TiFe2Pt9 (P4/mmm)
functional: r2SCAN
remark: metallic, and in good metals electrons carry most of the heat
Pugh's ductility index (B/G): 2.45
vl: 4.66 km s⁻¹
speed of sound (transverse waves): 2.39 km s⁻¹
average sound velocity: 2.68 km s⁻¹
Debye temp.: 325 K
κL,min: 0.87 W/m·K

Ba3Fe2HfO9 (P-3m1)
functional: HSE06
highest Fe on-site moment magnitude within atom-centered spheres: 3.61 μ_B
highest O on-site moment magnitude within atom-centered spheres: 0.10 μ_B

ZrP2Se6 (R3)
functional: r²SCAN+rVV10 shifted to the HSE06 gap
refractive index in the long-wavelength limit: 2.79
electronic dielectric constant: 7.79
real part of the complex refractive index at 589 nm: 3.25
long-wavelength birefringence: 0.323
refractive-index anisotropy at 589 nm: 0.436
photon energy at which the direct absorption coefficient reaches 1 μm⁻¹: 2.32 eV

Nb6SnBi (Pm-3)
functional: r2SCAN
shear modulus μ: 53.1 GPa
Young's modulus: 144 GPa
Poisson's ratio: 0.36
calculated density: 9.70 g/cc
hydrostatic bulk modulus: 169 GPa
universal anisotropy index A^U: 0.39

C10H12N2O6SZn (C2/c)
functional: r²SCAN+rVV10
C44: 6.8 GPa
C55: 3.8 GPa
C66: 6.1 GPa
C15: -0.5 GPa
C25: -0.7 GPa
C35: -7.4 GPa

NaTlIn2I8 (I-4m2)
functional: r²SCAN+rVV10
average Na Bader charge: 0.90 e
average Tl Bader charge: 0.64 e
average In Bader charge: 1.16 e
average I Bader charge: -0.48 e

BAsO3 (P21/c)
functional: r²SCAN+rVV10
shear modulus μ: 17.2 GPa
Young's modulus: 42.1 GPa
Poisson's ratio: 0.23
calculated density: 3.56 g/cc
hydrostatic bulk modulus: 24.6 GPa
universal anisotropy index A^U: 4.6

Ba2PdPt (P21/m)
functional: r2SCAN
intensity reflection coefficient at 450 nm: 40 %
intensity reflection coefficient at 550 nm: 43 %
intensity reflection coefficient at 633 nm: 40 %
intensity reflection coefficient at 650 nm: 40 %